Calculated properties

Crystal & Space group & Case & Method & n-type DOS effective mass m_d* from non-SOC HSE06 bands [m₀] \\
\hline
PtGeS & P213, #198 & carriers: electrons & HSE06 without spin-orbit coupling, at 300 K & 4.75 \\